Computed values

We ran MACE-MPA-0 (machine-learned potential) on In$_{3}$GaN$_{4}$ (P3m1, #156) and found that its formation energy is -0.06 eV per atom.
When RuCo$_{2}$Ir$_{2}$ZnGa$_{2}$ (P4mm, #99) is calculated with BEEF-vdW, the near-Fermi-level density of states (DOS, window half-width ≈ 0.2 eV) is 0.424 states/eV per atom, the spin polarisation of the electronic states near the Fermi level is 22.70 % and the highest spin moment of any atom is 1.615 μB.
When Sr$_{2}$MgI$_{6}$ (C2/m, #12) is calculated with SOGGA, the m$_{h}$* (harmonic average over directions) is 0.787 m0.
When Na$_{2}$MgGeS$_{4}$ (I$\bar{4}$2m, #121) is calculated with hybrid DFT (HSE06), the V/N is 20.8 A^3/atom.
We ran M05 on ZnTe (P6$_{4}$22, #181) (biaxially strained by -1.2% in the (11$\bar{2}$0) plane) and found that its computed minimum direct band gap is 1.928 eV. In the lab, unstrained ZnTe (F-43m) shows a band gap of 2.26 eV (298 K).
We ran r2SCAN+D3(BJ)+SOC on β-oxygen (O) and found that its net magnetic moment μ is 1.00 μ_B/atom.
When HfVSe$_{2}$Te$_{2}$ (P3m1, #156) is calculated with PBEsol+DMFT, the max. long-lived d moment (PM state) is 1.428 μB, the max. d-shell μ$_{inst}$ is 2.229 μB and the mass enhancement m*/m is 2.334.
We ran PBE+U on CuCoVO$_{4}$ (Cmcm, #63) and found that its lattice parameter a is 5.812 Å, its unit cell dimension b is 8.728 Å and its length of lattice vector c is 6.290 Å.
We ran DFT-PBEsol on Fe$_{3}$Mn$_{2}$Ni$_{5}$ (P3m1, #156) (remark: doubtful) and found that its D$_{calc}$ is 9.159 g/cc, its average distance from each atom to its closest neighbor is 2.418 Å, its lattice parameter a is 2.451 Å, its length of lattice vector c is 19.89 Å and its Mn-site bond length averaged over the 12 nearest neighbours is 2.425 Å.
When RbYIn$_{2}$Cl$_{6}$ (R3, #146) is calculated with DFT (r2SCAN) (remark: doubtful: it relaxed to a cell whose proportions differ from the given one's by over 8%), the average electron effective mass is 1.07 m0.
When As$_{2}$TeO$_{6}$ (Aea2, #41) is calculated with DFT-PBEsol, the average electron effective mass is 0.58 m0.
When Pd5Mg (P-62m) is calculated with EAM (force field), the V/N is 15.6 A^3/atom.
When Mg7Ga (P-6m2) is calculated with MACE-MPA-0 (machine-learned potential), the bulk modulus K is 38 GPa.
When Nb$_{6}$Pd$_{7}$ (R$\bar{3}$m, #166) is calculated with DFT (r2SCAN), the near-Fermi-level density of states (DOS, window half-width ≈ 0.4 eV) is 1.030 states/eV per atom.
When ZnPo (P6$_{3}$mc, #186) (+3% (0001) biaxial strain, out-of-plane dimension fixed) is calculated with DFT-PBEsol, the strain energy per atom is 16.20 meV atom⁻¹ and the avg. in-plane stress (+ = tension) is 2.594 GPa.
When C$_{22}$H$_{24}$O$_{4}$ (P$\bar{1}$, #2) is calculated with HSE06+D3(BJ) (remark: doubtful: the cell isn't fully relaxed), the formation energy is -0.17 eV per atom.
We ran HISS on Nb$_{8}$Re (I4/mmm, #139) and found that its computed band gap is 0.00 eV.
When MgHgPb2As4 (I-4) is calculated with TM, the computed band gap is 0.00 eV.
When YOBr (R$\bar{3}$m, #166) is calculated with rev-vdW-DF2, the m$_{h}$* (harmonic average over directions) is 2.225 m0, the shear modulus (VRH average) is 19.33 GPa, the isotropic Young's modulus in the Voigt–Reuss–Hill (VRH) scheme is 49.90 GPa, the elastic modulus C$_{11}$ is 119.8 GPa and the elastic modulus C$_{12}$ is 42.19 GPa.
We ran DFT (r2SCAN) on B20 CoSi (P213) (-3% biaxial strain in the (110) plane) and found that its computed band gap is 0.00 eV.
We ran DFT-PBEsol on Sc$_{2}$MnRh$_{3}$ (Cmmm, #65) and found that its computed band gap is 0.00 eV.
We ran PBEsol+DMFT on FePd$_{6}$Cu (P4/mmm, #123) and found that its computed band gap is 0.00 eV.
When Mg4Pt2PdCu (R-3m) is calculated with hybrid DFT (HSE06), the computed band gap is 0.00 eV.
When Cs2TlScCl6 (P4/mmm) is calculated with DFT (r2SCAN), the formation energy is -2.00 eV per atom.
When Nb2FeNi9 (P4/mmm) is calculated with MACE-MPA-0 (machine-learned potential), the bulk modulus K is 207 GPa.
We ran vdW-DF3-opt2 on Xe (P63/mmc) and found that its energy relative to bcc is -9.32 meV atom⁻¹.
We ran hybrid DFT (HSE06) on TiMoReS$_{6}$ (P3m1, #156) (fixed TiMoReSe$_{6}$ cell) and found that its computed band gap is 0.00 eV.
When B3AlAs4 (Amm2) is calculated with DFT-PBEsol (remark: without LO-TO splitting), the highest Γ-point phonon frequency is 664 cm⁻¹.
We ran DFT (r2SCAN) on Mg$_{2}$SnS$_{4}$ (P$\bar{3}$m1, #164) and found that its V/N is 21.8 A^3/atom.
We ran DFT (r2SCAN) on TaCoGe (P4$_{2}$22, #93) and found that its V/N is 15.9 A^3/atom.
When Sc$_{3}$AsSeS (Imm2, #44) (biaxially strained by -0.5% in the (001) plane) is calculated with DFT (r2SCAN), the longest Sc bond length in the first coordination shell is 2.792 Å and the strain perpendicular to the (001) plane is 0.345 %.
We ran SevenNet-0 (machine-learned potential) on Mg$_{3}$Hg$_{4}$Se$_{7}$ (R3m, #160) (R3m ordering, 43% unlike pairs) and found that its formation energy is -0.64 eV per atom.